{"formula": "gaseous Co(OAc)3", "case": "name: tris(acetato)cobalt", "xc": "B2GP-PLYP-D3(BJ)//ωB97X-D3(BJ)", "remark": "not checked against measurements", "VEA [eV]": 1.12, "EA (adiabatic) [eV]": 3.53}
{"formula": "gaseous Cr(CO)4(N2)", "case": "name: tetracarbonyl(dinitrogen)chromium", "xc": "ωB97M-V//ωB97X-D3(BJ)", "remark": "not checked against measurements; far from the other functionals", "VEA [eV]": 1.41}